First-principles data

Calculations on the complex formed by a boron-on-nitrogen antisite defect and aluminum replacing boron in h-boron nitride (at the measured lattice, charge +1, spin 1/2, about Cs symmetry, nucleus: B with 2 B at 1.59 to 1.60 Å, part of the defect and with the most spin) with hybrid DFT (HSE06) yield a boron-11 quadrupole coupling constant (QCC) of -6.23 MHz, a η_EFG of 0.76, a spin-up minus spin-down electron count in the atom's Voronoi cell of 0.495 electrons, a spin-up minus spin-down s occupation in the atom's PAW sphere of 0.047 electrons and a Np↑ − Np↓ in the atom's PAW sphere of 0.227 electrons.